- pyrite-type MgO2, -1.5% biaxial strain in the (001) plane: DFT-PBEsol strain energy 3.932 meV per atom, mean biaxial stress (tension positive) -4.559 GPa
- monoclinic ordered Hf0.5Zr0.5S1.5Te0.5 (Cm), -0.75% biaxial strain in the (100) plane: HSE06+D3(BJ) strain energy 1.284 meV per atom, mean biaxial stress (tension positive) -1.162 GPa
- tetragonal TiSnO4 (I-4m2), +1.5% biaxial strain in the (001) plane: rigid-ion Morse (force field) strain energy 5.652 meV per atom, mean biaxial stress (tension positive) 4.817 GPa
- SrAg2PbCl6 (R-3), +1.5% uniaxial strain along [1-100], other dimensions held: DFT-PBEsol strain energy 0.659 meV per atom, tension-positive uniaxial stress 0.500 GPa
- GaBNP (Pmc21), -3.6% uniaxial strain along [100], other dimensions held: DFT-r2SCAN strain energy 17.22 meV per atom, tension-positive uniaxial stress -13.17 GPa
- Ba4PbO5 (I4), +3% biaxial strain in the (001) plane, other dimensions held: SCAN+rVV10 strain energy 17.67 meV per atom, mean biaxial stress (tension positive) 4.535 GPa
- monoclinic ordered PbS0.25Se0.5Te0.25 (P2/m), +0.8% biaxial strain in the (001) plane: GFN1-xTB (tight binding) strain energy 0.811 meV per atom, mean biaxial stress (tension positive) 0.642 GPa
- trigonal ordered In0.5Al0.5Sb (P3m1), -1.5% biaxial strain in the (0001) plane: DFT-PBEsol strain energy 4.781 meV per atom, mean biaxial stress (tension positive) -1.635 GPa
- Cs2SrCdCl6 (Fm-3m), +1.6% biaxial strain in the (110) plane: DFT-PBEsol strain energy 2.059 meV per atom, mean biaxial stress (tension positive) 0.632 GPa
- tetragonal ZrNi6Al (P4/mmm), -1.5% biaxial strain in the (110) plane: EAM (force field) strain energy 4.009 meV per atom, mean biaxial stress (tension positive) -3.524 GPa
- monoclinic SnPbGe4S2Te4 (Cm), -1.5% biaxial strain in the (001) plane: DFT-PBEsol strain energy 2.443 meV per atom, mean biaxial stress (tension positive) -1.006 GPa
- orthorhombic CdSn3O4 (Amm2), +2% biaxial strain in the (001) plane: vdW-DF2 strain energy 5.111 meV per atom, mean biaxial stress (tension positive) 1.907 GPa
- rhombohedral MgHg6Se5Te2 (R3m), -2.4% biaxial strain in the (0001) plane: DFT-r2SCAN strain energy 8.790 meV per atom, mean biaxial stress (tension positive) -1.912 GPa
- monoclinic PbGe2Te3 (Cm), +2% biaxial strain in the (001) plane: DFT-r2SCAN strain energy 3.467 meV per atom, mean biaxial stress (tension positive) 0.865 GPa
- BaPt2As (I-42d), -3% uniaxial strain along [110]: DFT-HSE06 strain energy 2.362 meV per atom, tension-positive uniaxial stress -0.940 GPa
- ilmenite-type ZnSiO3 (R-3), -1.5% uniaxial strain along [1-100]: DFT-r2SCAN strain energy 2.280 meV per atom, tension-positive uniaxial stress -5.369 GPa
- tetragonal MgC2 (P4_2/mnm), +1.6% biaxial strain in the (110) plane, other dimensions held: MACE-MPA-0 (machine-learned potential) strain energy 4.444 meV per atom, mean biaxial stress (tension positive) 3.249 GPa
- tetragonal ordered AlAs0.5Sb0.5 (P-4m2), -1.5% uniaxial strain along [110], other dimensions held: MS2 strain energy 1.863 meV per atom, tension-positive uniaxial stress -1.527 GPa
- YSeO3F (P21/m), -1.5% uniaxial strain along [100]: DFT-PBEsol strain energy 1.879 meV per atom, tension-positive uniaxial stress -2.419 GPa
- trigonal LiRuF6 (P312), -1.2% biaxial strain in the (0001) plane: SevenNet-l3i5+D3(BJ) (machine-learned potential) strain energy 0.693 meV per atom, mean biaxial stress (tension positive) -0.800 GPa
- orthorhombic ordered In0.75Al0.25P0.75Sb0.25 (Pmm2), +3% biaxial strain in the (100) plane, other dimensions held: DFT-r2SCAN strain energy 21.65 meV per atom, mean biaxial stress (tension positive) 4.091 GPa
- tetragonal ordered Sn0.3Si0.7 (I-4m2), -0.5% biaxial strain in the (001) plane: DFT-HSE06 strain energy 0.541 meV per atom, mean biaxial stress (tension positive) -0.704 GPa
- HfZrSi2O8 (I-4), -2.4% biaxial strain in the (001) plane: PET-OMat-S (machine-learned potential) strain energy 18.09 meV per atom, mean biaxial stress (tension positive) -12.35 GPa
- hexagonal perovskite Ba5Ta4O15, +0.8% uniaxial strain along [1-100]: DFT-r2SCAN strain energy 0.571 meV per atom, tension-positive uniaxial stress 1.570 GPa
- ilmenite-type ZnTiO3 (R-3), +0.75% uniaxial strain along [0001]: PET-OMat-S+D3(BJ) (machine-learned potential) strain energy 0.354 meV per atom, tension-positive uniaxial stress 1.395 GPa
- CuPN2 (I-42d), +2.25% uniaxial strain along [110], other dimensions held: DFT-PBEsol strain energy 5.010 meV per atom, tension-positive uniaxial stress 7.634 GPa
- quartz-type GeO2, -1.6% uniaxial strain along [1-100]: MACE-MPA-0+D3(BJ) (machine-learned potential) strain energy 0.644 meV per atom, tension-positive uniaxial stress -0.949 GPa
- rhombohedral InGaZnO4 (R3m), -3% biaxial strain in the (11-20) plane: DFT-PBEsol strain energy 16.13 meV per atom, mean biaxial stress (tension positive) -6.783 GPa
- monoclinic Ta2Se3 (P2_1/m), -1% biaxial strain in the (010) plane: PET-OMat-S (machine-learned potential) strain energy 1.859 meV per atom, mean biaxial stress (tension positive) -1.507 GPa
- In2AlAsSb2 (P3m1), +2% biaxial strain in the (0001) plane, other dimensions held: PET-OMat-S (machine-learned potential) strain energy 7.908 meV per atom, mean biaxial stress (tension positive) 1.889 GPa
- A15 Mo3Sn (Pm-3n), -0.8% biaxial strain in the (110) plane: PET-MAD-S 1.6 (machine-learned potential) strain energy 2.436 meV per atom, mean biaxial stress (tension positive) -2.962 GPa
- tetragonal ordered MgSe0.4Te0.6 (I-4m2), +1.6% uniaxial strain along [001]: SevenNet-0 (machine-learned potential) strain energy 0.683 meV per atom, tension-positive uniaxial stress 0.448 GPa